First-principles data

szomolnokite (FeSO$_{4}$·H$_{2}$O) (C2/c) by r2SCAN+U => B/G ratio 2.08, longitudinal sound velocity 5.25 km/s, shear sound velocity 2.84 km/s, Debye sound velocity v$_{D}$ 3.17 km/s, Θ$_{D}$ 435 K, theoretical minimum κ$_{L}$ 1.3 W m⁻¹ K⁻¹
Y$_{2}$RhIr intermetallic (P4/mmm) by DFT (r2SCAN) => DOS at E$_{F}$ 0.30 per eV per atom